Simulation summary

triclinic Zn$_{2}$Hg$_{4}$Se$_{3}$S$_{3}$ (P1), cell parameters taken from Cd$_{2}$Hg$_{4}$Se$_{3}$S$_{3}$ by DFT-PBEsol (remark: without LO-TO splitting) => top zone-centre optical mode 259 1/cm
orthorhombic TiNi$_{2}$Si$_{2}$ (Fmmm) by MACE-MPA-0 (machine-learned potential) => V/N 13 Å^3/atom